Calculated properties

We ran r2SCAN on Rb2LiAlH6 [P-3m1] and found that its field gradient Vzz (Rb) is 2.26 ×10²¹ V/m², its field gradient's asymmetry (Rb) is 0.00, its quadrupole coupling size (Rb) is 7.28 MHz, its highest NQR line (Rb) is 3.64 MHz, its field gradient Vzz (Li) is 0.017 ×10²¹ V/m² and its field gradient's asymmetry (Li) is 0.00.